isolated Cu adatom on Mo(110) under 3% biaxial compressive strain by r²SCAN+rVV10 => nearest-neighbor Mo distance at the saddle point of the minimum-barrier hop 2.48 angstrom, adatom height at the transition state of the easiest hop, relative to the clean surface's outermost atom 2.05 angstrom, Bader charge at the transition state of the lowest-barrier hop -0.19 e, magnitude of the adatom's Hirshfeld spin moment at the transition state of the lowest-barrier hop 0.00 Bohr magnetons